Calculated properties

- adsorbed N2H4 on W(110): optB88-vdW//rev-vdW-DF2 (remark: the same calculation in rev-vdW-DF2 missed its lab check on binding energies) harmonic free energy of adsorption at 10 Pa (200 °C) -0.50 eV, harmonic free energy of adsorption at 10 Pa (300 °C) -0.24 eV, harmonic free energy of adsorption at 10 Pa (400 °C) 0.02 eV
- Mo(acac)3 adsorbed on Mo(110), acac: acetylacetonate: rev-vdW-DF2 (remark: this method missed its lab check on binding energies) harmonic free energy of adsorption at 10 Pa (200 °C) -5.06 eV, harmonic free energy of adsorption at 10 Pa (300 °C) -4.64 eV, harmonic free energy of adsorption at 10 Pa (400 °C) -4.23 eV
- AlH2F adsorbate on Al-terminated γ-TiAl (110): optB88-vdW//rev-vdW-DF2 (remark: the same calculation in rev-vdW-DF2 missed its lab check on binding energies; a bond is so stretched that an adsorbate may be little more than its pieces) harmonic free energy of adsorption at 10 Pa (200 °C) -0.63 eV, harmonic free energy of adsorption at 10 Pa (300 °C) -0.38 eV, harmonic free energy of adsorption at 10 Pa (400 °C) -0.13 eV
- SiClI3 adsorbate on TaSi2(10-12), Si-terminated: rev-vdW-DF2 (remark: this method missed its lab check on binding energies) harmonic free energy of adsorption at 10 Pa (200 °C) 0.62 eV, harmonic free energy of adsorption at 10 Pa (300 °C) 0.89 eV, harmonic free energy of adsorption at 10 Pa (400 °C) 1.15 eV
- adsorbed SiF3I on Si-terminated tetragonal MoSi2(112): optB88-vdW//rev-vdW-DF2 (remark: the same calculation in rev-vdW-DF2 missed its lab check on binding energies) harmonic free energy of adsorption at 10 Pa (200 °C) 0.76 eV, harmonic free energy of adsorption at 10 Pa (300 °C) 1.00 eV, harmonic free energy of adsorption at 10 Pa (400 °C) 1.24 eV
- SiI3N(C(CH3)(NCH(CH3)2))(CH(CH3)2) adsorbed on Co/Si-terminated CoSi(100): optB88-vdW//rev-vdW-DF2 (remark: the same calculation in rev-vdW-DF2 missed its lab check on binding energies; an adsorbate has partly split; a lower, chelated state may have been missed) harmonic free energy of adsorption at 10 Pa (200 °C) -1.16 eV, harmonic free energy of adsorption at 10 Pa (300 °C) -0.85 eV, harmonic free energy of adsorption at 10 Pa (400 °C) -0.55 eV
- adsorbed CH3I on Co(0001): r2SCAN+rVV10//rev-vdW-DF2 (remark: the same calculation in rev-vdW-DF2 missed its lab check on binding energies) harmonic free energy of adsorption at 10 Pa (200 °C) 0.02 eV, harmonic free energy of adsorption at 10 Pa (300 °C) 0.24 eV, harmonic free energy of adsorption at 10 Pa (400 °C) 0.45 eV
- AlH2F adsorbed on Al-terminated Al3Ti(110): optB88-vdW//rev-vdW-DF2 (remark: the same calculation in rev-vdW-DF2 missed its lab check on binding energies) harmonic free energy of adsorption at 10 Pa (200 °C) -0.51 eV, harmonic free energy of adsorption at 10 Pa (300 °C) -0.25 eV, harmonic free energy of adsorption at 10 Pa (400 °C) 0.00 eV
- SiCl3CH3* on the Ni-terminated δ-Ni2Si(100) surface (axes b < a < c): optB88-vdW//rev-vdW-DF2 (remark: the same calculation in rev-vdW-DF2 missed its lab check on binding energies) harmonic free energy of adsorption at 10 Pa (200 °C) 0.18 eV, harmonic free energy of adsorption at 10 Pa (300 °C) 0.43 eV, harmonic free energy of adsorption at 10 Pa (400 °C) 0.68 eV
- Al(CH3)F2 adsorbed on Rh(211): r2SCAN+rVV10//rev-vdW-DF2 (remark: the same calculation in rev-vdW-DF2 missed its lab check on binding energies; some starts fell apart, so it may be short-lived; the slab's lower magnetic state isn't used) harmonic free energy of adsorption at 10 Pa (200 °C) -1.02 eV, harmonic free energy of adsorption at 10 Pa (300 °C) -0.77 eV, harmonic free energy of adsorption at 10 Pa (400 °C) -0.52 eV
- SiH3Br adsorbate on Mo3Si(110), Si-terminated: optB88-vdW//rev-vdW-DF2 (remark: the same calculation in rev-vdW-DF2 missed its lab check on binding energies; some starts fell apart, so it may be short-lived) harmonic free energy of adsorption at 10 Pa (200 °C) -0.24 eV, harmonic free energy of adsorption at 10 Pa (300 °C) 0.02 eV, harmonic free energy of adsorption at 10 Pa (400 °C) 0.28 eV
- adsorbed AlCl3 on Ir(111): optB88-vdW//rev-vdW-DF2 (remark: the same calculation in rev-vdW-DF2 missed its lab check on binding energies) harmonic free energy of adsorption at 10 Pa (200 °C) -0.76 eV, harmonic free energy of adsorption at 10 Pa (300 °C) -0.50 eV, harmonic free energy of adsorption at 10 Pa (400 °C) -0.25 eV
- AlHCl2 adsorbed on Ru(0001): r2SCAN+rVV10//rev-vdW-DF2 (remark: the same calculation in rev-vdW-DF2 missed its lab check on binding energies) harmonic free energy of adsorption at 10 Pa (200 °C) -2.09 eV, harmonic free energy of adsorption at 10 Pa (300 °C) -1.83 eV, harmonic free energy of adsorption at 10 Pa (400 °C) -1.59 eV
- CH3 adsorbed on Al/Ni-terminated NiAl(110): RPBE//rev-vdW-DF2 (remark: the same calculation in rev-vdW-DF2 missed its lab check on binding energies) harmonic free energy of adsorption at 10 Pa (200 °C) 0.11 eV, harmonic free energy of adsorption at 10 Pa (300 °C) 0.36 eV, harmonic free energy of adsorption at 10 Pa (400 °C) 0.60 eV
- Sc(Me-amd)3 adsorbed on Al/Sc-terminated Al3Sc(111), Me-amd: N,N'-dimethylacetamidinate: optB88-vdW//rev-vdW-DF2 (remark: the same calculation in rev-vdW-DF2 missed its lab check on binding energies) harmonic free energy of adsorption at 10 Pa (200 °C) -0.88 eV, harmonic free energy of adsorption at 10 Pa (300 °C) -0.49 eV, harmonic free energy of adsorption at 10 Pa (400 °C) -0.11 eV
- Al(C2H5)2Cp adsorbed on Al-terminated RuAl(100): rev-vdW-DF2 (remark: this method missed its lab check on binding energies) harmonic free energy of adsorption at 10 Pa (200 °C) -0.31 eV, harmonic free energy of adsorption at 10 Pa (300 °C) 0.02 eV, harmonic free energy of adsorption at 10 Pa (400 °C) 0.34 eV
- C2H2 adsorbate on Mo5Si3(110), Si-terminated: RPBE//rev-vdW-DF2 (remark: the same calculation in rev-vdW-DF2 missed its lab check on binding energies) harmonic free energy of adsorption at 10 Pa (200 °C) -0.76 eV, harmonic free energy of adsorption at 10 Pa (300 °C) -0.50 eV, harmonic free energy of adsorption at 10 Pa (400 °C) -0.24 eV
- Al/Rh-terminated RhAl(110) with adsorbed HCN: r2SCAN+rVV10//rev-vdW-DF2 (remark: the same calculation in rev-vdW-DF2 missed its lab check on binding energies) harmonic free energy of adsorption at 10 Pa (200 °C) -0.35 eV, harmonic free energy of adsorption at 10 Pa (300 °C) -0.10 eV, harmonic free energy of adsorption at 10 Pa (400 °C) 0.15 eV
- NH3 adsorbate on CoSi2(111), Si-terminated: optB88-vdW//rev-vdW-DF2 (remark: the same calculation in rev-vdW-DF2 missed its lab check on binding energies) harmonic free energy of adsorption at 10 Pa (200 °C) 0.31 eV, harmonic free energy of adsorption at 10 Pa (300 °C) 0.53 eV, harmonic free energy of adsorption at 10 Pa (400 °C) 0.75 eV
- H2 on β-Mo2N(001) with both Mo and N atoms in the terminating layer: rev-vdW-DF2 (remark: this method missed its lab check on binding energies) harmonic free energy of adsorption at 10 Pa (200 °C) 0.46 eV, harmonic free energy of adsorption at 10 Pa (300 °C) 0.66 eV, harmonic free energy of adsorption at 10 Pa (400 °C) 0.87 eV
- C2H2 adsorbed at the (011) face of IrSi with Si termination (axis convention b < a < c): optB88-vdW//rev-vdW-DF2 (remark: the same calculation in rev-vdW-DF2 missed its lab check on binding energies) harmonic free energy of adsorption at 10 Pa (200 °C) -0.79 eV, harmonic free energy of adsorption at 10 Pa (300 °C) -0.53 eV, harmonic free energy of adsorption at 10 Pa (400 °C) -0.26 eV
- CH3 adsorbed on Cu(111): RPBE//rev-vdW-DF2 (remark: the same calculation in rev-vdW-DF2 missed its lab check on binding energies) harmonic free energy of adsorption at 10 Pa (200 °C) 0.15 eV, harmonic free energy of adsorption at 10 Pa (300 °C) 0.39 eV, harmonic free energy of adsorption at 10 Pa (400 °C) 0.62 eV
- Si3H8* on ScSi(010) (Sc/Si termination, cell with c < a < b): r2SCAN+rVV10//rev-vdW-DF2 (remark: the same calculation in rev-vdW-DF2 missed its lab check on binding energies; some starts fell apart, so it may be short-lived) harmonic free energy of adsorption at 10 Pa (200 °C) -0.92 eV, harmonic free energy of adsorption at 10 Pa (300 °C) -0.60 eV, harmonic free energy of adsorption at 10 Pa (400 °C) -0.28 eV
- Al(EtCp)Cl2 adsorbed on Al/Ir-terminated IrAl(110): optB88-vdW//rev-vdW-DF2 (remark: the same calculation in rev-vdW-DF2 missed its lab check on binding energies) harmonic free energy of adsorption at 10 Pa (200 °C) -1.45 eV, harmonic free energy of adsorption at 10 Pa (300 °C) -1.14 eV, harmonic free energy of adsorption at 10 Pa (400 °C) -0.83 eV
- SiCl2I2 adsorbed on Si-terminated C49-TiSi2(021) (axes a < c < b): rev-vdW-DF2 (remark: this method missed its lab check on binding energies) harmonic free energy of adsorption at 10 Pa (200 °C) 0.68 eV, harmonic free energy of adsorption at 10 Pa (300 °C) 0.93 eV, harmonic free energy of adsorption at 10 Pa (400 °C) 1.18 eV
- adsorbed SiBr3I on the silicon-terminated (210) surface of TiSi (indexed with b < c < a): optB88-vdW//rev-vdW-DF2 (remark: the same calculation in rev-vdW-DF2 missed its lab check on binding energies; some starts fell apart, so it may be short-lived) harmonic free energy of adsorption at 10 Pa (200 °C) 0.27 eV, harmonic free energy of adsorption at 10 Pa (300 °C) 0.53 eV, harmonic free energy of adsorption at 10 Pa (400 °C) 0.80 eV
- Si-terminated PtSi(011) with adsorbed cyclo[CH2CH2CH2CH2CH2CH2CH2CH2] (axes b < a < c): rev-vdW-DF2 (remark: this method missed its lab check on binding energies) harmonic free energy of adsorption at 10 Pa (200 °C) 0.64 eV, harmonic free energy of adsorption at 10 Pa (300 °C) 0.88 eV, harmonic free energy of adsorption at 10 Pa (400 °C) 1.13 eV
- SiH(CH3)3 adsorbed on Ni(111): r2SCAN+rVV10//rev-vdW-DF2 (remark: the same calculation in rev-vdW-DF2 missed its lab check on binding energies) harmonic free energy of adsorption at 10 Pa (200 °C) 0.59 eV, harmonic free energy of adsorption at 10 Pa (300 °C) 0.81 eV, harmonic free energy of adsorption at 10 Pa (400 °C) 1.02 eV
- Al(CH3CH(CH2)CH3)3 adsorbed on Al/Co-terminated CoAl(110): optB88-vdW//rev-vdW-DF2 (remark: the same calculation in rev-vdW-DF2 missed its lab check on binding energies; some starts fell apart, so it may be short-lived) harmonic free energy of adsorption at 10 Pa (200 °C) -0.45 eV, harmonic free energy of adsorption at 10 Pa (300 °C) -0.13 eV, harmonic free energy of adsorption at 10 Pa (400 °C) 0.18 eV
- cyclo[CH(SiCl3)CHCHCHCH] adsorbed on Si-terminated ZrSi2(021) (axes c < a < b): rev-vdW-DF2 (remark: this method missed its lab check on binding energies) harmonic free energy of adsorption at 10 Pa (200 °C) 0.01 eV, harmonic free energy of adsorption at 10 Pa (300 °C) 0.31 eV, harmonic free energy of adsorption at 10 Pa (400 °C) 0.62 eV
- CH2NH adsorbate on NbSi2(10-12), Si-terminated: rev-vdW-DF2 (remark: this method missed its lab check on binding energies) harmonic free energy of adsorption at 10 Pa (200 °C) -0.55 eV, harmonic free energy of adsorption at 10 Pa (300 °C) -0.27 eV, harmonic free energy of adsorption at 10 Pa (400 °C) 0.00 eV
- Al(CH3)2Cp adsorbed on Al-terminated θ-CuAl2(001): optB88-vdW//rev-vdW-DF2 (remark: the same calculation in rev-vdW-DF2 missed its lab check on binding energies) harmonic free energy of adsorption at 10 Pa (200 °C) 0.49 eV, harmonic free energy of adsorption at 10 Pa (300 °C) 0.81 eV, harmonic free energy of adsorption at 10 Pa (400 °C) 1.13 eV